r2SCAN meta-GGA predicts that BaCu3SbO5 in C2/c has a magnetization M of 0.00 Bohr magnetons per atom.